Calculated properties

RPBE gives a near-interface Si dangling bond backed by three O, SiO₂ on Si(110) (4.3 Å into the amorphous SiO2 from interface 2, total charge 0, reaction: Si-H + HCl → Si-Cl + H2) (remark: one path at one site in one model; not checked against measurements) a ΔE_TS relative to a lone neutral passivated DB and HCl gas of 2.87 eV, a final-state energy relative to the isolated neutral passivated site and gas-phase HCl of 0.38 eV and a reaction energy for infinitely separated reactants and products of 0.00 eV.